DFT-HSE06 run on 4H-carborundum, substitutional W impurity at the Si site (W_Si), 4H polytype, charge 0, spin 1, on the quasi-cubic site of Si, about C3v symmetry, nucleus: Si with 4 C at 1.87 to 1.89 Å, 3.13 Å from the atom with the most spin, mean of 6 alike (remark: the isotropic part lacks core polarization) finished: ²⁹Si isotropic hyperfine coupling constant = -28.0 MHz, b(²⁹Si) (A∥ = a + 2b) = -1.62 MHz
PBEsol on HSE06 geometries run on elemental silicon (Si), substitutional Ag (Ag_Si), charge -1, spin 1, about C3v symmetry, nucleus: Si with 4 Si at 2.36 Å, 5.94 Å from the atom with the most spin, mean of 6 alike (remark: the ground state is unsure; the isotropic part lacks core polarization) finished: ²⁹Si isotropic hyperfine coupling constant = -13.2 MHz, b(²⁹Si) (A∥ = a + 2b) = -2.07 MHz